{"compound": "luzonite Ga0.75Al0.25As", "space_group": "P-43m, no. 215", "system": "silver substitutional on aluminum (AgAl), chemically ordered alloy", "method": "r2SCAN with HSE06 band edges", "remark": "unreliable, as a larger cell changes the relaxation energy greatly", "lattice relaxation energy for hole capture by the -2 charge state [eV]": 0.13, "mean energy of the phonons coupled to hole capture by a centre of charge -2 [meV]": 16}
{"compound": "aluminum nitride (AlN)", "system": "defect pair of the nitrogen vacancy and a gallium substitutional on aluminum (VN–GaAl), net magnetization 1 μB (q = +2), 0 μB (q = +1)", "method": "r²SCAN", "remark": "such values missed their lab check", "lattice relaxation energy in charge state +2, starting from the relaxed structure of charge state +1 [eV]": 0.95, "Huang-Rhys parameter for charge state +2, from the relaxed geometry of charge state +1": 31, "effective vibrational energy ħΩ of the charge +2 state along the +2/+1 configuration coordinate [meV]": 26, "lattice relaxation energy in charge state +1, starting from the relaxed structure of charge state +2 [eV]": 1.15, "Huang-Rhys parameter for charge state +1, from the relaxed geometry of charge state +2": 30, "effective vibrational energy ħΩ of the charge +1 state along the +2/+1 configuration coordinate [meV]": 33}
{"compound": "4H-SiC", "space_group": "P63mc", "system": "N on C's site next to O on C's site, on the hexagonal site of C and the quasi-cubic site of C, net spin 1 μB at charge 0 and 0 μB at charge -1, in a metastable form at charge -1", "method": "r²SCAN", "remark": "one charge is never the lowest (negative U); one charge would lose its carrier to a band; such values missed their lab check", "lattice relaxation energy in charge state 0, starting from the relaxed structure of charge state -1 [eV]": 0.90, "Huang-Rhys parameter for charge state 0, from the relaxed geometry of charge state -1": 25, "effective vibrational energy ħΩ of the charge 0 state along the 0/-1 configuration coordinate [meV]": 34, "effective vibrational energy ħΩ of the charge -1 state along the 0/-1 configuration coordinate [meV]": 29, "FWHM at 0 K of the luminescence from hole capture by a centre of charge -1 [eV]": 0.45}
{"compound": "carbon (C)", "space_group": "Fd-3m, no. 227", "system": "tungsten substitutional (WC), net magnetization 0 μB (q = +2), 1 μB (q = +1)", "method": "HISS", "remark": "such values missed their lab check", "lattice relaxation energy in charge state +2, starting from the relaxed structure of charge state +1 [eV]": 0.89, "Huang-Rhys parameter for charge state +2, from the relaxed geometry of charge state +1": 29, "effective vibrational energy ħΩ of the charge +2 state along the +2/+1 configuration coordinate [meV]": 31, "lattice relaxation energy in charge state +1, starting from the relaxed structure of charge state +2 [eV]": 0.94, "Huang-Rhys parameter for charge state +1, from the relaxed geometry of charge state +2": 42, "effective vibrational energy ħΩ of the charge +1 state along the +2/+1 configuration coordinate [meV]": 23}
{"compound": "theta-Al2O3", "space_group": "C2/m", "system": "Hf on Al's site, on the Al site with 6 O neighbours at a mean 1.93 Å, net spin 0 μB at charge +1 and 1 μB at charge 0", "method": "HISS", "remark": "such values missed their lab check", "lattice relaxation energy in charge state +1, starting from the relaxed structure of charge state 0 [eV]": 1.64, "Huang-Rhys parameter for charge state +1, from the relaxed geometry of charge state 0": 36, "effective vibrational energy ħΩ of the charge +1 state along the +1/0 configuration coordinate [meV]": 39, "lattice relaxation energy in charge state 0, starting from the relaxed structure of charge state +1 [eV]": 1.33, "Huang-Rhys parameter for charge state 0, from the relaxed geometry of charge state +1": 29, "effective vibrational energy ħΩ of the charge 0 state along the +1/0 configuration coordinate [meV]": 37}
{"compound": "silicon (Si)", "system": "defect pair of a sulfur substitutional and an indium substitutional (SSi–InSi), net magnetization 0 μB (q = +1), 1 μB (q = 0)", "method": "HISS", "remark": "such values missed their lab check", "lattice relaxation energy in charge state +1, starting from the relaxed structure of charge state 0 [eV]": 0.05, "Huang-Rhys parameter for charge state +1, from the relaxed geometry of charge state 0": 2.7, "effective vibrational energy ħΩ of the charge +1 state along the +1/0 configuration coordinate [meV]": 19, "lattice relaxation energy in charge state 0, starting from the relaxed structure of charge state +1 [eV]": 0.05, "Huang-Rhys parameter for charge state 0, from the relaxed geometry of charge state +1": 2.5, "effective vibrational energy ħΩ of the charge 0 state along the +1/0 configuration coordinate [meV]": 18}
{"compound": "hexagonal lanthanum oxide", "system": "chromium substitutional on lanthanum (CrLa), net magnetization 3 μB (q = 0), 4 μB (q = -1)", "method": "HSE06", "remark": "such values missed their lab check", "lattice relaxation energy in charge state 0, starting from the relaxed structure of charge state -1 [eV]": 1.69, "lattice relaxation energy in charge state -1, starting from the relaxed structure of charge state 0 [eV]": 1.93}
{"compound": "IGZO (InGaZnO4)", "space_group": "P2/m, no. 10", "system": "defect pair of a native oxygen interstitial and a hafnium substitutional on indium (O_i–Hf_In), cation-ordered structure, In site coordinated by 6 O, average distance 2.19 Å, total magnetic moment 1 μB for q = +2 and 0 μB for q = +1", "method": "r²SCAN", "remark": "one charge would lose its carrier to a band; from an extrapolated curve; such values missed their lab check", "lattice relaxation energy in charge state +2, starting from the relaxed structure of charge state +1 [eV]": 0.91, "Huang-Rhys parameter for charge state +2, from the relaxed geometry of charge state +1": 33}